Computed values

| compound | symmetry | case | theory | remark | result |
|---|---|---|---|---|---|
| FeCoSb | P4/nmm, tetragonal | - | r²SCAN-L | doubtful: it includes the strain energy of another functional's geometry | E_f 0.03 eV atom⁻¹ |
| Sn₂PtCdO₆ | Cmmm, orthorhombic | +1.5% uniaxial strain along [001] | r²SCAN+SOC | - | density of states within about 0.2 eV of the Fermi energy 0.068 states/eV per atom |
| Li6AsSb | P-6m2 | - | HSEsol | - | calculated lowest direct bandgap 2.141 eV |
| lead hexafluorozirconate (PbZrF₆) | Fm-3m, cubic | - | evGW0@r²SCAN | - | calculated lowest direct bandgap 9.642 eV |
| Sc2InAlN4 | Pm | - | WC | - | E_f -1.42 eV atom⁻¹ |
| Cu3Au-type Pt₃Hf | - | -2.25% biaxial strain in the (001) plane, other dimensions held | DFT (LDA) | - | density of states within about 0.2 eV of the Fermi energy 0.085 states/eV per atom; energy relative to the unstrained structure 32.83 meV per atom; mean in-plane stress σ∥ (positive = tensile) -16.19 GPa |
| Zn₂HgCdS₄ | I-4, tetragonal | - | DFT-HSE06 | - | atomic volume 22.6 Å3/atom |
| YFrTe₂ | P6₃/mmc, hexagonal | - | DFT-HSE06 | - | E_f -1.58 eV atom⁻¹ |
| Ga₄InPAs₄ | R3m, rhombohedral | - | PET-OMAD-S+D3(BJ) (machine-learned potential) | - | bulk modulus B 68 GPa |
| Cd4Hg2S4TeSe | P1 | - | PBEsol0 | - | calculated band gap 1.65 eV |
| HfVPd2Si4 | P4/mmm | - | N12 | - | E_f -0.65 eV atom⁻¹ |
| ordered ZnSe₀.₅Te₀.₅ | P3m1, trigonal | - | DFT-PBEsol | without LO-TO splitting | highest-frequency Γ mode without LO–TO splitting 212 cm-1 |
| Cu₄AgTa | F-43m, cubic | - | r²SCAN-L | - | E_f 0.13 eV atom⁻¹ |
| RhFeBaP₂ | I-4m2, tetragonal | - | DFT-r2SCAN | - | D_calc 6.289 g/cm3; nearest-neighbor distance averaged over all atoms 2.489 Å; a-axis length 3.875 Å; c-axis lattice parameter 12.59 Å; average nearest-neighbor distance at the 4-coordinate Fe site 2.268 Å |
| SrNi2SiGe | Fmm2 | - | HSE03 | - | atomic volume 17.3 Å3/atom |
| In₂Mg₂Sr | I4/mmm, tetragonal | - | BEEF-vdW | - | E_f -0.17 eV atom⁻¹ |